Simulation summary

[r2SCAN+rVV10] BiSb (bismuth antimonide) [#225]: cell volume per atom = 31.6 A^3/atom
[PBE, from the optical spectrum] Sr3Tl2Ge (strontium thallium germanide) [#63], wavelength: 633, thickness: 10: Drude plasma frequency = 2.52 eV
[r2SCAN meta-GGA] Li2BeCl4 (lithium beryllium chloride) [#121]: formation energy per atom = -1.90 eV per atom [measured: Li2BeCl4 (phase not stated): formation enthalpy -1320 kJ/mol (298 K)]
[isotropic Eliashberg theory in PBEsol] AuTl2 [I4/mcm]: T_c (isotropic Migdal–Eliashberg) = 2.1 K [measured: superconducting temperature 4.2 K (CuAl2 type (C16), metastable, splat cooled)]
[r2SCAN meta-GGA] ThPaB4C2 [#25]: 300 K resistivity of 8-nm-wide square nanowires calculated with the r²SCAN functional = 34.6 μΩ·cm
[r2SCAN meta-GGA] Ac2BiTe (actinium bismuth telluride) [#166]: magnetic moment per atom = 0.00 Bohr magnetons per atom
[DFT (PBEsol)] CaCoRuAs2 (calcium cobalt ruthenium arsenide) [#119]: phonon-limited TCR at room temperature = 0.35 % per K
[HSE06 with spin-orbit coupling] Ag2PbSeI2 [#160]: single-axis share of the spin texture at the conduction band minimum in HSE06 = 50 %, CBM spin splitting (HSE06) = 272 meV, HSE06 band gap including spin-orbit coupling = 0.76 eV, valence-band-edge spin splitting calculated with HSE06 = 91 meV, α_R (CBM, HSE06) = 2.28 eV Å, Rashba parameter at the valence band maximum (HSE06) = 0.00 eV Å
[r2SCAN meta-GGA] KNa2B3O6 [#9]: optical dielectric constant = 2.35, frequency of the lowest-lying optical mode = 72 1/cm, ω_max(Γ) with LO–TO splitting = 1568 1/cm, Pekar factor 1/ε_∞ − 1/ε_0 = 0.286
[r2SCAN+rVV10] Ca3Mg2P8 (calcium magnesium phosphide) [#12]: low-frequency dielectric constant = 16.3
[r2SCAN meta-GGA] Pd-Ag-Al compound PdAgAl4 [#123]: formation energy per atom = -0.33 eV per atom
[r2SCAN+rVV10] MgBeCl4 (magnesium beryllium chloride) [#82]: cell volume per atom = 23.5 A^3/atom
[r2SCAN+rVV10] NbSiAs [#129]: density = 6.74 g/cm3, energy above the convex hull of competing phases = -78 meV per atom, cohesive energy = 5.55 eV per atom, Fermi-level density of states = 0.18 per eV per atom
[r2SCAN+rVV10] wurtz-stannite Li2CdSiS4: formation energy per atom = -1.14 eV per atom
[r2SCAN+rVV10] SbSeCl [Pnma]: cell volume per atom = 27.4 A^3/atom
[G0W0@r2SCAN] NaTlB2S6 [#1], start: r²SCAN: smallest direct quasiparticle gap from G0W0 on top of r2SCAN = 3.82 eV, ΔE_g (direct minus fundamental, G0W0 from r²SCAN) = 0.42 eV
[HSE06 hybrid DFT] Na2ZnGeSe4 [I-4]: calculated energy gap = 2.64 eV
[r2SCAN meta-GGA] RbMg2GaF6 (rubidium magnesium gallium fluoride) [#160]: formation energy per atom = -3.21 eV per atom
[DFT (PBEsol)] Y-Pd-Be compound YPd2Be2 [#123]: magnetic moment per atom = 0.00 Bohr magnetons per atom
[HSE06 hybrid DFT] Ca2(CO3)F2 [Pbcn]: calculated minimum direct band gap = 7.41 eV
[r2SCAN, of the electrons alone, at long wavelengths] K2NaLi(SO4)2 [#143]: n = 1.529, double refraction = 0.009
[PBEsol, Reuss's bound at 300 K] Dy-Rh-Sn compound DyRh2Sn [#139]: Reuss lower bound on the bulk modulus at room temperature from GGA-PBEsol = 149.2 GPa
[HSE06 hybrid DFT] SrMgAsF [P4/nmm]: calculated energy gap = 2.16 eV
[r2SCAN+rVV10] NbI2Cl3 [#59]: magnetic moment per atom = 0.00 Bohr magnetons per atom
[r2SCAN, from the optical spectrum] Ca-Pd-In compound CaPdIn [#189]: Drude plasma frequency = 4.55 eV
[r2SCAN meta-GGA] BaCu2Sb2 [I4/mmm]: v_F (rms) = 7.34 10⁵ m/s, middle plasma frequency divided by the lowest = 2.7
[r2SCAN+rVV10] BaPbF6 (barium lead fluoride) [#2]: calculated minimum direct band gap = 3.44 eV
[vdW-DF3-opt2] LuOBr [P4/nmm]: magnetic moment per atom = 0.00 Bohr magnetons per atom
[r2SCAN meta-GGA] Ba-Cd-Tl compound BaCd2Tl2 [#139]: maximum phonon frequency ω_max at the Gamma point (no NAC) = 142 1/cm, frequency of the lowest-lying optical mode = 35 1/cm, vibrational frequency of barium moving in phase with its own copies = 60 1/cm
[r2SCAN, from the optical spectrum] Na-Sr-Hg compound Na2Sr2Hg [#139]: Drude plasma frequency = 3.56 eV
[r2SCAN meta-GGA] Lu3Si4H2 [#189]: cell volume per atom = 16.2 A^3/atom
[DFT (PBEsol)] Mg-Au-Sn compound Mg2AuSn2 [#115]: cell volume per atom = 24.2 A^3/atom